compound; symmetry; method; result
monoclinic Ni2Pt; Pm, no. 6; r2SCAN; "Ni 3d orbital occupancy per atom 8.8; occupied Ni 3d band center relative to the Fermi level -2.18 eV; Pt 5d orbital occupancy per atom 9.0; occupied Pt 5d band center relative to the Fermi level -3.93 eV"
monoclinic LiAg2ScF6; P21/c, no. 14; r2SCAN; "principal component of the electric field gradient at the lithium site 0.009 ×10²¹ V/m²; asymmetry parameter of the electric field gradient at Li 0.77; Li quadrupolar coupling constant CQ (absolute value) 0.0090 MHz; position of the highest-frequency peak in the lithium NQR spectrum 0.005 MHz; principal component of the electric field gradient at the silver site -2.93 ×10²¹ V/m²; asymmetry parameter of the electric field gradient at Ag 0.60"